First-principles data

DFT-r2SCAN run on NaMn3Ru4O12 in Im-3 finished: net spin moment = 0.90 μB/atom
DFT (LDA) run on Zn3PSb in Pmm2 finished: computed E_gap = 0.00 eV
B3LYP run on zinc blende CdS in F-43m, +3% [001] uniaxial strain finished: computed E_gap = 2.32 eV; vs measured: unstrained CdS (sphalerite, F-43m): band gap = 2.4 eV
r2SCAN+D3(BJ)-ATM run on trigonal Te in P3121, +2.4% (0001) biaxial strain, out-of-plane dimension fixed finished: lowest optical phonon frequency at Γ (imaginary shown as negative) = 81.33 cm^-1